Simulation summary

Ba₂ZnGe (space group Fm3̄m) was studied in PBEsol, where its softest optical mode frequency at q = 0 (negative if unstable) equals 70.65 1/cm.

ordered K₀.₂₅Rb₀.₇₅ClF (space group Amm2) was studied in HSE06, where its softest optical mode frequency at q = 0 (negative if unstable) equals 47.90 1/cm.